the gas-phase reaction Si2Cl6 + NH3 → Si(SiCl3)Cl2(NH2) + HCl by PBE0-D3(BJ) (remark: not checked against measurements; the barrier from the reactants' complex may be much higher) -> activation enthalpy at 298 K (one step, from separated reactants) 31.6 kJ/mol, activation entropy at 298 K and 1 bar (one step, from separated reactants) -147 J/(mol K)
the gas-phase reaction In(OEt)3 → In(OH)(OEt)2 + C2H4 by ωB97M(2)//PBE0-D3(BJ) (remark: not checked against measurements) -> activation enthalpy at 298 K (one step) 253.4 kJ/mol
gas-phase reaction Rh(MeCp)(C2H4)2 + H2 → RhH(C2H4)2 + MeCpH by ωB97M-V//PBE0-D3(BJ) (remark: not checked against measurements; oxidative addition wasn't searched) -> activation enthalpy at 298 K (one step, from separated reactants) 173.5 kJ/mol, Gibbs energy of activation at 298 K and 1 bar (one step, from separated reactants) 207 kJ/mol, Gibbs energy of activation at 500 K and 1 bar (one step, from separated reactants) 231 kJ/mol, Gibbs energy of activation at 700 K and 1 bar (one step, from separated reactants) 256 kJ/mol
the gas-phase reaction ZnH2 + HF → ZnHF + H2 by PBE0-D3(BJ) (remark: not checked against measurements; the barrier from the reactants' complex may be much higher) -> activation enthalpy at 298 K (one step, from separated reactants) 25.1 kJ/mol, activation entropy at 298 K and 1 bar (one step, from separated reactants) -110 J/(mol K)
gas-phase reaction InMe2(dmp) + HF → InMeF(dmp) + CH4, dmp: 3-dimethylaminopropyl by r²SCAN-D4//PBE0-D3(BJ) (remark: not checked against measurements; the barrier from the reactants' complex may be much higher) -> activation enthalpy at 298 K (one step, from separated reactants) -5.2 kJ/mol
bimolecular gas-phase abstraction step H + TaF5 → TaF4 + HF by PBE0-D3(BJ)//ωB97X-D3(BJ) (remark: the same calculation in ωB97M-V missed its lab check on activation energies; strong spin-orbit coupling is left out) -> activation enthalpy at 298 K (from separated reactants, doublet path) 61.5 kJ/mol
bimolecular gas-phase abstraction step Cl + In(CH3)3 → In(CH2)(CH3)2 + HCl by ωB97M-V//ωB97X-D3(BJ) (remark: this method missed its lab check on activation energies; the saddle lies below the separated products) -> activation enthalpy at 298 K (from separated reactants, doublet path) -31.9 kJ/mol
gas-phase reaction SiH3(NsBu2) → SiH(NsBu2) + H2 by CCSD(T)//PBE0-D3(BJ) (remark: the same calculation in ωB97M-V missed its lab check) -> activation enthalpy at 298 K (one step) 250.3 kJ/mol
the gas-phase reaction SeI2 + NH3 → SeI(NH2) + HI by ωB97M(2)//PBE0-D3(BJ) (remark: not checked against measurements; the barrier from the reactants' complex may be much higher) -> activation enthalpy at 298 K (one step, from separated reactants) 66.1 kJ/mol
gas-phase silylation WH2Cp2 + SiH4 → WH(SiH3)Cp2 + H2 by PBE0-D3(BJ)//ωB97X-D3(BJ) (remark: not checked against measurements) -> activation enthalpy at 298 K (from separated reactants, singlet path) 180.9 kJ/mol
addition reaction WOF4 + H2O → W(OH)2F4 in the gas phase by PBE0-D3(BJ)//ωB97X-D3(BJ) (ωB97X-V for some structures) (remark: not checked against measurements) -> activation enthalpy at 298 K (from separated reactants, singlet path) 60.6 kJ/mol
gas-phase reaction SiH3N(C(CH3)(NCH3))(CH3) → SiHN(C(CH3)(NCH3))(CH3) + H2 by RPBE//PBE0-D3(BJ) (remark: the same calculation in ωB97M-V missed its lab check on main-group barriers) -> activation enthalpy at 298 K (one step) 200.8 kJ/mol